Computed values

| Crystal | Case | Method | Remark | Result |
|---|---|---|---|---|
| clean Cu(111) | reaction SiMe3* → SiMe2* + Me* (further dissociation; following SiMe3(NMe2) → SiMe3* + NMe2*; the grafted Si is bonded to three Cu of the surface), 0.88 nm² surface cell | transition-state theory on r2SCAN+rVV10 | not checked against measurements | decadic logarithm of the kinetic constant for passing over the barrier, k in s⁻¹, at 100 °C -1.3; decadic logarithm of the kinetic constant for passing over the barrier, k in s⁻¹, at 200 °C 1.7; decadic logarithm of the kinetic constant for passing over the barrier, k in s⁻¹, at 300 °C 3.7; decadic logarithm of the kinetic constant for passing over the barrier, k in s⁻¹, at 400 °C 5.1 |
| otherwise clean Ge(001)-2×1 with its in-plane lattice constant strained by −1.5% | reaction SiH2* → SiH* + H* (decomposition of an adsorbed fragment; the group's H moves to a surface Ge atom that is two bonds from its site) bridging the two atoms of one dimer (Ge and Ge), 2.48 nm² surface cell | transition-state theory on rev-vdW-DF2//r2SCAN+rVV10 | r2SCAN+rVV10 missed its lab check on barriers | decadic logarithm of the kinetic constant for passing over the barrier, k in s⁻¹, at 300 °C 3.4; decadic logarithm of the kinetic constant for passing over the barrier, k in s⁻¹, at 400 °C 4.8; decadic logarithm of the kinetic constant for passing over the barrier, k in s⁻¹, at 500 °C 5.8 |
| otherwise H-covered Si(110) | reaction BH3(g) → BH2* + H* (dissociative adsorption) at two bonded surface atoms (bare Ge and bare Ge), 1.25 nm² cell | transition-state theory on rev-vdW-DF2//r2SCAN+rVV10 | r2SCAN+rVV10 missed its lab check on barriers | log₁₀ of the first-order rate constant for reaction from the adsorbed state, in s⁻¹, at 400 °C 12.2 |
| bare monoclinic HfO2(-111) | reaction AlMe3 → AlMe2* + Me* (dissociative adsorption), 1.31 nm² supercell | transition-state theory on RPBE//r2SCAN+rVV10 | r2SCAN+rVV10 missed its lab check on barriers | log10 of the first-order rate constant in s⁻¹ for barrier crossing from the adsorbed state at 100 °C 2.7; log10 of the first-order rate constant in s⁻¹ for barrier crossing from the adsorbed state at 200 °C 4.9; log10 of the first-order rate constant in s⁻¹ for barrier crossing from the adsorbed state at 300 °C 6.3; log10 of the first-order rate constant in s⁻¹ for barrier crossing from the adsorbed state at 400 °C 7.3 |